DFT results

1. CH₃CCHC(CH₃)O adsorbed on the Al/Ni-terminated NiAl(110) surface: rev-vdW-DF2 shortest C-Al distance (adsorbate C, surface Al) 2.02 Å, shortest C-Ni distance (adsorbate C, surface Ni) 1.96 Å, shortest O-Al distance (adsorbate O, surface Al) 1.91 Å, longest C-C bond length in the adsorbate 1.52 Å, d_C–O of the adsorbed species 1.48 Å
2. C₂H₂ on Al-terminated gamma-TiAl(110): rev-vdW-DF2 shortest C-Al distance (adsorbate C, surface Al) 2.04 Å, shortest C-Ti distance (adsorbate C, surface Ti) 2.20 Å, d_C–H of the adsorbed species 1.10 Å, r(C–C) within the adsorbate 1.47 Å
3. CH₃CCH₂ adsorbate on RuAl(100), Al-terminated: rev-vdW-DF2 shortest C-Al distance (adsorbate C, surface Al) 2.02 Å, max. C-H bond length (adsorbate) 1.11 Å, longest C-C bond length in the adsorbate 1.51 Å
4. CCCC(CF)O adsorbed on Al-terminated theta-CuAl₂(001): rev-vdW-DF2 (remark: the surface itself rearranges) shortest C-Al distance (adsorbate C, surface Al) 1.96 Å, shortest O-Al distance (adsorbate O, surface Al) 1.79 Å, shortest F-Al distance (adsorbate F, surface Al) 1.95 Å, longest C-C bond length in the adsorbate 1.42 Å, d_C–O of the adsorbed species 1.35 Å, d_C–F of the adsorbed species 1.54 Å
5. CCHCHCHCC adsorbate on Al₃Ti(110), Al-terminated: rev-vdW-DF2 shortest C-Al distance (adsorbate C, surface Al) 1.99 Å, shortest C-Ti distance (adsorbate C, surface Ti) 2.14 Å, longest C-C bond length in the adsorbate 1.49 Å, d_C–H of the adsorbed species 1.10 Å
6. CH₃CHCH₂ adsorbed on the Al/Sc-terminated Al₃Sc(111) surface: rev-vdW-DF2 shortest C-Al distance (adsorbate C, surface Al) 2.13 Å, shortest C-Sc distance (adsorbate C, surface Sc) 2.33 Å, shortest H-Sc distance (adsorbate H, surface Sc) 2.10 Å, max. C-H bond length (adsorbate) 1.13 Å, r(C–C) within the adsorbate 1.53 Å
7. CH₃ on an amorphous Al₂O₃ film surface with [OH] = 7.2 nm⁻², coverage 0.90 per nm², intact: r2SCAN+rVV10 (remark: one small patch, and a learned potential made the glass; the surface is metastable, as it has a lower form) shortest adsorbate–surface C–Al distance 2.62 Å, largest change in d(C–H) from the free to the adsorbed molecule 0.004 Å
8. CF₂ on the bare aluminum (111) surface, coverage 0.91 per nm², intact: rev-vdW-DF2 (remark: at best metastable, as a reacted form is lower in r2SCAN+rVV10) shortest adsorbate–surface C–Al distance 2.09 Å